CCSD(T)//ωB97X-D3(BJ) predicts that the gas-phase dissociative electron attachment e⁻ + Ir(allyl)2 → Ir(allyl) + allyl⁻ (remark: not checked against measurements) has a thermochemical threshold energy at 0 K of 3.07 eV. ωB97M-V//ωB97X-D3(BJ) predicts that the gas-phase dissociative ionization e⁻ + CoCp2 → CoCp + Cp⁺ + 2 e⁻ (remark: not checked against measurements; a ground state's spin is unsure) has a thermochemical threshold energy at 0 K of 11.83 eV. B2GP-PLYP-D3(BJ)//ωB97X-D3(BJ) predicts that the gas-phase electron-impact dissociative ionization e + S2F2 → SSF⁺ + F + 2e (parent molecule: disulfur difluoride) (remark: not checked against measurements) has a thermochemical threshold energy at 0 K of 12.26 eV. r²SCAN-D4//ωB97X-D3(BJ) predicts that the gas-phase ion-pair formation e⁻ + HfF4(CO) → HfF3(CO)⁺ + F⁻ + e⁻ (remark: not checked against measurements) has a thermochemical threshold energy at 0 K of 10.51 eV. ωB97M-V//ωB97X-D3(BJ) predicts that the gas-phase dissociative electron attachment e⁻ + Nb(NMe2)5 → Nb(NMe2)4⁻ + NMe2 (remark: not checked against measurements; a ground state's spin is unsure) has a thermochemical threshold energy at 0 K of 2.32 eV. ωB97M-V//ωB97X-D3(BJ) gives dissociative electron attachment to gas-phase Zn(OAc)2 yielding rearranged Zn(OAc)⁻ and OAc (remark: not checked against measurements) a thermochemical threshold energy at 0 K of 2.71 eV. B2GP-PLYP-D3(BJ)//ωB97X-D3(BJ) gives the gas-phase dissociative electron attachment e⁻ + Ru(dmbd) → Ru⁻ + dmbd (dmbd: 2,3-dimethylbutadiene) (remark: not checked against measurements; an atom's spin-orbit lowering may be too small) a thermochemical threshold energy at 0 K of 1.83 eV. PBE0-D3(BJ)//ωB97X-D3(BJ) gives the gas-phase dissociative electron attachment e⁻ + B(SiH3)Cl2 → B(SiH3)Cl + Cl⁻ (remark: not checked against measurements) a thermochemical threshold energy at 0 K of 1.49 eV. ωB97M-V//ωB97X-D3(BJ) predicts that electron-impact ion-pair formation from gas-phase InH2F giving InH2⁺ and F⁻ (remark: not checked against measurements) has a thermochemical threshold energy at 0 K of 8.42 eV. r²SCAN-D4//ωB97X-D3(BJ) predicts that the gas-phase ion-pair formation e⁻ + InH2(SiMe3) → InH2⁻ + SiMe3⁺ + e⁻ (remark: not checked against measurements) has a thermochemical threshold energy at 0 K of 7.44 eV. r²SCAN-D4//ωB97X-D3(BJ) predicts that the gas-phase electron-impact dissociative ionization e + RuO2F → RuO2⁺ + F + 2e (remark: not checked against measurements) has a thermochemical threshold energy at 0 K of 14.25 eV. ωB97M-V//ωB97X-D3(BJ) gives the gas-phase dissociative electron attachment e⁻ + ScCl2I → ScCl2⁻ + I (remark: not checked against measurements) a thermochemical threshold energy at 0 K of 1.94 eV. CCSD(T)//ωB97X-D3(BJ) gives the gas-phase dissociative electron attachment e⁻ + SnCl2(OH)2 → SnCl(OH)2 + Cl⁻ (remark: not checked against measurements) a thermochemical threshold energy at 0 K of 0.19 eV. PBE0-D3(BJ)//ωB97X-D3(BJ) predicts that the gas-phase dissociative ionization e⁻ + SnF3Br → SnF2Br + F⁺ + 2 e⁻ (remark: not checked against measurements) has a thermochemical threshold energy at 0 K of 21.81 eV. r²SCAN-D4//ωB97X-D3(BJ) predicts that the gas-phase dissociative ionization e⁻ + Mo(NtBu)2(NH2) → Mo(NtBu)2⁺ + NH2 + 2 e⁻ (remark: not checked against measurements) has a thermochemical threshold energy at 0 K of 10.08 eV. ωB97M-V//ωB97X-D3(BJ) predicts that the gas-phase dissociative ionization e⁻ + Ru(acac)(CO)2 → Ru(CO)2⁺ + acac + 2 e⁻ (acac: acetylacetonato) (remark: not checked against measurements) has a thermochemical threshold energy at 0 K of 11.61 eV. PBE0-D3(BJ)//ωB97X-D3(BJ) predicts that the reaction Rh(CO)2(g) + e⁻ → Rh(CO)⁻(g) + CO(g) (remark: not checked against measurements) has a thermochemical threshold energy at 0 K of 0.49 eV. B2GP-PLYP-D3(BJ)//ωB97X-D3(BJ) gives the gas-phase electron-impact dissociative ionization SiF3I + e⁻ → I⁺ + SiF3 + 2e⁻ (remark: not checked against measurements) a thermochemical threshold energy at 0 K of 13.61 eV. ωB97M-V//ωB97X-D3(BJ) gives the gas-phase dissociative ionization e⁻ + Ru(CO)3(thf) → Ru(CO)3 + THF⁺ + 2 e⁻ (thf: tetrahydrofuran) (remark: not checked against measurements) a thermochemical threshold energy at 0 K of 10.44 eV. B2GP-PLYP-D3(BJ)//ωB97X-D3(BJ) predicts that the gas-phase dissociative ionization e⁻ + BH2(NHtBu) → BH2 + NHtBu⁺ (rearranged) + 2 e⁻ (remark: not checked against measurements) has a thermochemical threshold energy at 0 K of 10.70 eV. CCSD(T)//ωB97X-D3(BJ) gives the gas-phase ion-pair formation e⁻ + AlMe(NHtBu) → Al(NHtBu)⁺ + CH3⁻ + e⁻ (remark: not checked against measurements) a thermochemical threshold energy at 0 K of 9.47 eV. CCSD(T)//ωB97X-D3(BJ) predicts that dissociative ionization of gaseous B(CO) by electron impact yielding B⁺ + CO + 2 e⁻ (remark: not checked against measurements) has a thermochemical threshold energy at 0 K of 8.98 eV. ωB97M-V//ωB97X-D3(BJ) gives dissociative electron ionisation of isolated Co(CO)(NO)(PF3) (products: Co(NO)(PF3), CO⁺, 2 e⁻) (remark: not checked against measurements; spin-contaminated) a thermochemical threshold energy at 0 K of 15.55 eV. r²SCAN-D4//ωB97X-D3(BJ) gives gas-phase dissociative attachment (e + AlH(NCO) → NCO⁻ + AlH) (remark: not checked against measurements) a thermochemical threshold energy at 0 K of 0.71 eV. PBE0-D3(BJ)//ωB97X-D3(BJ) gives the gas-phase ion-pair formation e⁻ + HfCpF → HfF⁺ + Cp⁻ + e⁻ (remark: not checked against measurements) a thermochemical threshold energy at 0 K of 9.73 eV. ωB97M-V//ωB97X-D3(BJ) predicts that the gas-phase dissociative electron attachment e⁻ + Zr(CH2SiMe3)Cl3 → Zr(CH2SiMe3)Cl2 + Cl⁻ (remark: not checked against measurements) has a thermochemical threshold energy at 0 K of 1.53 eV. PBE0-D3(BJ)//ωB97X-D3(BJ) predicts that the gas-phase ion-pair formation e⁻ + AlH2(NEtMe2) → AlH2⁻ + NEtMe2⁺ + e⁻ (remark: not checked against measurements) has a thermochemical threshold energy at 0 K of 7.63 eV. ωB97M-V//ωB97X-D3(BJ) gives the gas-phase dissociative electron attachment e⁻ + SiMe2(SMe) → SiMe2 + SMe⁻ (remark: not checked against measurements) a thermochemical threshold energy at 0 K of 0.76 eV. r²SCAN-D4//ωB97X-D3(BJ) gives the gas-phase dissociative ionization e⁻ + GaH2(OEt) → GaH(OEt)⁺ + H + 2 e⁻ (remark: not checked against measurements) a thermochemical threshold energy at 0 K of 10.24 eV. ωB97M-V//ωB97X-D3(BJ) gives the gas-phase dissociative ionization e⁻ + TeH(SiH3) → TeH + SiH3⁺ + 2 e⁻ (remark: not checked against measurements) a thermochemical threshold energy at 0 K of 10.60 eV. B2GP-PLYP-D3(BJ)//ωB97X-D3(BJ) gives the gas-phase dissociative ionization e⁻ + AlMe2(SH) → AlMe2⁺ + SH + 2 e⁻ (remark: not checked against measurements) a thermochemical threshold energy at 0 K of 10.26 eV. r²SCAN-D4//ωB97X-D3(BJ) predicts that the gas-phase ion-pair formation e⁻ + As(tBu) → As⁻ + tBu⁺ + e⁻ (remark: not checked against measurements) has a thermochemical threshold energy at 0 K of 7.87 eV.